Simulation summary

## Mg$_3$CdO$_4$ [R-3m], in the Mg$_3$ZnO$_4$ lattice
PBEsol+D3(BJ)+U results
calculated bandgap: 3.02 eV

## lithium thiogallate [P-4m2]
rSCAN results
remark: doubtful
directional harmonic mean hole mass ⟨1/m$_h$*⟩⁻¹: 0.708 m0

## Ni$_3$PtAs$_8$ [R-3]
SevenNet-l3i5 (machine-learned potential) results
polycrystalline transverse sound velocity: 2.254 km/s
θ$_D$ from elastic constants: 294.8 K

## MgZn$_4$S$_5$ [R-3m]
optB86b-vdW+U results
calculated bandgap: 0.47 eV

## ZrPd [P4/nmm]
r2SCAN results
density ρ: 8.775 g/cm³
average nearest-neighbor distance: 2.773 Å
lattice constant a: 3.445 Å
c lattice constant: 6.305 Å
⟨d$_{NN}$⟩ (Zr site, 14-fold coordination): 3.133 Å

## TiPtHg [P4/nmm]
vdW-DF2 results
remark: doubtful: it relaxed to a cell whose proportions differ from the given one's by over 8%
atomic volume: 20.4 Å3/atom

## NaLiSn$_2$I$_6$ [R3]
r2SCAN results
lowest Γ-point phonon frequency excluding acoustic modes (imaginary reported as negative): 31.79 cm^-1
mean clamped-ion dielectric constant: 5.426
isotropically averaged refractive index n(λ → ∞): 2.329

## Bi$_4$O$_7$ [P-1]
r2SCAN results
remark: without LO-TO splitting
highest Γ-point phonon frequency: 650 cm^-1

## NaNbO$_2$ [R3m]
r2SCAN results
directionally averaged lattice thermal conductivity κ$_L$ at 300 K: 26.33 W m-1 K-1
in-plane (⊥ c) lattice thermal conductivity at 300 K: 35.62 W m-1 K-1
κ$_L$ along the c axis at 300 K: 7.755 W m-1 K-1
average κ$_L$ at 300 K (isotopically pure): 26.34 W m-1 K-1

## K3RbSnGeAs4 [P1]
HSE06 results
calculated bandgap: 1.58 eV

## Cs$_2$KMoBrF$_5$ [I4mm], +1.5% isotropic strain within the (001) plane
r2SCAN results
lowest Γ-point phonon frequency excluding acoustic modes (imaginary reported as negative): 45.78 cm^-1

## MgScTi [P3m1], on the lattice of MgScZr
HSE06 results
remark: without LO-TO splitting
highest Γ-point phonon frequency: 235 cm^-1